When Mg3NiO4 (P4/mmm) is calculated with r²SCAN+U, the highest magnetic moment on any atom is 1.66 μ_B, the saturation magnetisation μ_0M_s is 0.00 T and the energy of the lowest non-ferromagnetic order relative to the ferromagnetic state is -84 meV per magnetic atom.
When O1-cobalt(IV) oxide (P3̄m1, No. 164) is calculated with r²SCAN+U, the theoretical VBM–CBM gap is 1.36 eV.
When AlC₂LiN₄ (C2/m, No. 12) is calculated with HSE, the V/N is 9.8 Å3/atom.
When BeBr₂Li₂Te (R3m, No. 160) is calculated with diffusion Monte Carlo on cohesion (with LDA's fixed nodes, against r²SCAN), the DMC correction to the cohesive energy is 0.04 eV/atom.
We ran r²SCAN on Nb2CoB2H (P4/mbm) and found that its V/N is 9.6 Å3/atom.
When LiFeSe2 (I-42d) is calculated with r²SCAN+rVV10, the highest magnetic moment on any atom is 3.48 μ_B, the saturation magnetisation μ_0M_s is 0.00 T and the energy of the lowest non-ferromagnetic order relative to the ferromagnetic state is -455.8 meV per magnetic atom.
We ran r²SCAN+U on CoCuF₆ (C2/c, No. 15) and found that its V/N is 11.0 Å3/atom.
We ran GGA-PBE on CsS₆Sn₂Y (P6₃/mcm, No. 193) and found that its net spin moment is 0.00 Bohr magnetons per atom.
We ran r²SCAN on U6Co9B4 (P6/mmm) and found that its highest magnetic moment on any atom is 1.60 μ_B, its saturation magnetisation μ_0M_s is 0.21 T, its Fermi-level spin polarization magnitude is 39 % and its energy of the lowest non-ferromagnetic order relative to the ferromagnetic state is -30 meV per magnetic atom.
When NaLuOsH6 (F-43m) is calculated with HSE, the theoretical lowest direct bandgap is 4.23 eV.
We ran HSE on IrSbTe (Pca2₁, No. 29) and found that its theoretical VBM–CBM gap is 1.07 eV.
When Cd₃Sm (R3̄m, No. 166) is calculated with r²SCAN, the ρ is 8.30 g/cm^3, the energy relative to the most stable decomposition products is 59 meV/atom and the DOS at the Fermi level is 0.89 per eV per atom.